[DFT-r2SCAN] Cs2LiBiO4 (Cmc21): Raman shift of the most intense peak = 657 cm^-1, dS/dΩ of the strongest Raman line with ω > 50 cm⁻¹ = 340.9 10⁻⁹ per cm and steradian, Raman efficiency summed over all non-longitudinal modes above 50 cm⁻¹ = 1145.3 10⁻⁹ per cm and steradian, integrated intensity of the dominant Raman line normalised to the sum over all lines above 50 cm⁻¹ (LO lines excluded) = 30 %, highest Γ-point phonon frequency without LO–TO splitting = 676 cm^-1